rVV10 predicts that C9H8BrNTe (space group P-1) has a lowest optical phonon at the zone centre (negative if imaginary) of 26.05 cm⁻¹.
AM05 gives ε-dititanium nitride (space group P4₂/mnm, #136) (uniaxial strain ∥ [001]: -3%) a density of states within about 0.2 eV of the Fermi level of 0.471 states/eV per atom, an energy relative to the unstrained cell of 15.22 meV/atom and a uniaxial stress, positive in tension of -13.55 GPa.
PET-MAD-S 1.6 (machine-learned potential) gives AlAuV₂ (space group I4/mmm, #139) a shear modulus (Hill average) of 78.55 GPa, a Young's modulus (Hill average) of 203.9 GPa, an elastic constant C11 of 224.1 GPa, an elastic constant C12 of 178.8 GPa, an elastic constant C13 of 99.01 GPa and an elastic constant C33 of 312.3 GPa.
HSE06 predicts that Pd₃Zn (space group P6₃/mmc, #194) has a density of states within about 0.2 eV of the Fermi level of 0.657 states/eV per atom, an elastic constant C11 of 105.8 GPa, an elastic constant C12 of 238.4 GPa, an elastic constant C13 of 112.2 GPa, an elastic constant C33 of 251.5 GPa and an elastic constant C44 of 18.87 GPa.
HSE06 predicts that lithium selenide (space group Pn-3m, #224) has a calculated smallest direct gap of 3.679 eV and a hole mass (harmonic mean over directions) of 2.853 m_e.
PET-OMAD-S+D3(BJ) (machine-learned potential) gives rubidium tetrachloroaurate (space group P2₁/c, #14) a lowest optical phonon at the zone centre (negative if imaginary) of 23.12 cm⁻¹.
PBEsol gives C₆CoCs₂N₆Na (space group Fm-3m, #225) ((001) in-plane biaxial strain of +2.4%) an energy relative to the unstrained cell of 3.358 meV/atom and a mean in-plane stress, positive in tension of 1.157 GPa.
r2SCAN gives AsAuO₆Sr₂ (space group C2/m, #12) ((010) in-plane biaxial strain of -0.75%) a volume of 13.1 Å³/atom.
rev-vdW-DF2 gives BaBrSbSr (space group R3m, #160) a shear modulus (Hill average) of 13.62 GPa, a Young's modulus (Hill average) of 34.26 GPa, an elastic constant C11 of 45.66 GPa, an elastic constant C12 of 15.80 GPa and an elastic constant C13 of 16.13 GPa.
N12 predicts that Sr3N2 (space group R-3c) has a volume of 22.2 Å³/atom.
PBEsol predicts that Ge3ZrO8 (space group P-42m) (on the lattice of Hf3ZrO8) (remark: doubtful: the gap is so narrow that the bands may be crossed or inverted) has a calculated smallest direct gap of 0.055 eV.
r2SCAN predicts that GeMn₂Pd₃ (space group P-3m1, #164) (external pressure of 6 GPa) has a transverse speed of sound in a polycrystal of 1.841 km/s and an elastic Debye temperature of 255.7 K.